Calculated properties

r²SCAN predicts that Ca₂NiAg [Amm2, no. 38] has a L* of 81, a CIELAB a* (+ red, − green) of 1, a CIELAB yellow-blue coordinate b* of 0.00 and a CIELAB chroma of 1.